Compound & Case & Method & Remark & Result \\
\hline
first transition state in the aqueous oxidation of the Si-H bond of Si(OH)F2-H by peracetic acid & 3 further explicit waters, etchant at 1 mol/L, multistep oxidation; at this point: Si-O forms and H transfer & B3LYP-D4/C-PCM & - & Si–H(leaving group) distance 1.464 Å; abs(ν$_{imag}$) 489 1/cm; forming Si–O bond distance 2.130 Å; entering group–reaction centre–leaving group angle 75 ° \\
gaseous SiHMe2 & name: hydridodimethylsilicon & ωB97X-D3(BJ) & - & center-to-ligand Si-H separation 1.493 Å; center-to-ligand Si-C separation 1.880 Å; ∠C–Si–C 111 °; θ(C–Si–H) 110 ° \\
gaseous SiHBr2I⁺ & doublet, cation of: dibromoiodosilane & ωB97X-D3(BJ) & - & d(Si–H) 1.462 Å; shortest Si–Br bond length (central atom to ligand) 2.130 Å; maximum Si–Br distance (central atom to ligand) 2.210 Å; d(Si–I) 2.472 Å; ∠Br–Si–Br 115 °; min ∠Br-Si-H 113 ° \\
ligand-exchange pathway from Si(CH$_{3}$)$_{4}$ + AlH$_{3}$ to SiH(CH$_{3}$)$_{3}$ + AlH$_{2}$(CH$_{3}$) in the gas phase & - & ωB97X-D3(BJ) & - & interatomic distance R(Si-H) of the newly created bond in the first product 1.49 Å; Mayer bond order of the new Si-H bond in the first product 0.94; q_Si (Hirshfeld, product 1) 0.36 e; new Al–C bond length in the second product 1.95 Å; MBO of the newly formed Al–C bond in product 2 1.07; q$_{Hirshfeld}$(Al) in product 2 0.52 e \\
the gas-phase oxidative addition Pt(CH3)2 + SiH2Cl2 → PtH(SiHCl2)(CH3)2 & - & ωB97X-D3(BJ) & a species has a lower, rearranged form; the bond is only partly broken in the product & separation in the product of the silicon and hydrogen atoms whose bond was cleaved 1.66 Å; Si–H Mayer bond order in the product (broken bond) 0.55; product Pt-Si bond length (bond formed by the reaction) 2.28 Å; MBO(Pt–Si) for the new bond in the product 0.75; product Pt-H bond length (bond formed by the reaction) 1.74 Å; MBO(Pt–H) for the new bond in the product 0.38 \\
first transition state in the aqueous cleavage of the Si-H bond of SiH(SiH3)2-H (a cluster model of silicon) by HF2⁻ & 4 further explicit waters, etchant at 1 mol/L, associative path; at this point: Si-F forms & B3LYP-D4/C-PCM & - & Si–H(leaving group) distance 1.486 Å; abs(ν$_{imag}$) 97 1/cm; forming Si–F bond distance 2.180 Å; entering group–reaction centre–leaving group angle 81 ° \\
gaseous SiHMe3 & name: trimethylsilane & ωB97X-D3(BJ) & - & center-to-ligand Si-H separation 1.494 Å; center-to-ligand Si-C separation 1.873 Å; ∠C–Si–C 110 °; θ(C–Si–H) 109 ° \\
gaseous SiH3(SiMe3) & - & PBE0-D3(BJ) & - & coordination bond length Si-H, central atom to ligand 1.491 Å; Si-Si distance (centre to ligand) 2.347 Å; IAO charge on the central Si 0.24 e \\
the gas-phase ligand exchange SiH3N(CH3)2 + AlI3 → SiH2IN(CH3)2 + AlHI2 & - & ωB97X-D3(BJ) & - & first reactant's reacting Si–H bond length 1.49 Å; Mayer bond order of the reacting Si-H bond in the first reactant 0.95; first reactant's Hirshfeld charge on silicon 0.34 e; Al–I bond length (reacting bond, second reactant) 2.43 Å; Mayer bond order of the reacting Al-I bond in the second reactant 1.29; Hirshfeld charge of the aluminum atom in the second reactant 0.35 e \\
gaseous SiH3(NHEt) & - & PBE0-D3(BJ) & - & coordination bond length Si-H, central atom to ligand 1.487 Å; coordination bond length Si-N, central atom to ligand 1.715 Å; IAO charge on the central Si 0.79 e; net atomic charge of the central silicon atom by Bader partitioning 2.83 e \\
gaseous SiH2(py) & name: dihydrido(pyridine)silicon & ωB97X-D3(BJ) & - & center-to-ligand Si-H separation 1.523 Å; d(Si–N) 1.971 Å; ∠H–Si–H 95 °; θ(H–Si–N) 90 ° \\
gaseous SiHMeCl⁻ & singlet, anion of: chlorohydrido(methyl)silicon & ωB97X-D3(BJ) & - & center-to-ligand Si-H separation 1.538 Å; d(Si–C) 1.940 Å; d(Si–Cl) 2.248 Å; θ(C–Si–Cl) 96 °; θ(C–Si–H) 96 °; θ(Cl–Si–H) 94 ° \\
gaseous SiH3Et⁺ & doublet, cation of: ethylsilane & ωB97X-D3(BJ) & - & center-to-ligand Si-H separation 1.470 Å; center-to-ligand Si-C separation 2.176 Å; min ∠C-Si-H 99 °; largest C–Si–H bond angle 100 °; ∠H–Si–H 117 ° \\
intermediate in the aqueous oxidation of the Si-H bond of Si-H on the dimer of a nine-atom cage cut from Si(100) and capped with H (a cluster model of silicon) by H2O2 & 3 further explicit waters, etchant at 1 mol/L, multistep oxidation; at this point: adduct & B3LYP-D4/C-PCM & - & Si–H(leaving group) distance 1.495 Å; new Si–O bond length 1.955 Å; angle subtended at the central atom by the added group and the leaving group 87 ° \\
gaseous SiHMe(OEt)2⁺ & doublet, cation of: diethoxy(methyl)silane (DEMS) & ωB97X-D3(BJ) & - & center-to-ligand Si-H separation 1.476 Å; center-to-ligand Si-C separation 2.134 Å; shortest Si–O bond length (central atom to ligand) 1.581 Å; maximum Si–O distance (central atom to ligand) 1.587 Å; θ(C–Si–H) 96 °; min ∠C-Si-O 102 ° \\
intermediate in the aqueous cleavage of the Si-H bond of Si(GeH3)3-H (a cluster model of SiGe) by F⁻ & 3 further explicit waters, etchant at 1 mol/L, associative path; at this point: adduct & B3LYP-D4/C-PCM & - & Si–H(leaving group) distance 1.488 Å; new Si–F bond length 1.935 Å; angle subtended at the central atom by the added group and the leaving group 85 ° \\